## rhombohedral Fe (elemental iron) [R-3m, No. 166], (0001) face, 19.3 Å thick film
DFT-LDA results
electronic density of states near the Fermi level (within about 0.2 eV): 1.350 states/eV per atom

## orthorhombic Pd5 Pt4 Zn1 [Pmmm, No. 47], (110) face, 9.0 Å thick film
GGA-PBEsol results
electronic density of states near the Fermi level (within about 0.2 eV): 1.565 states/eV per atom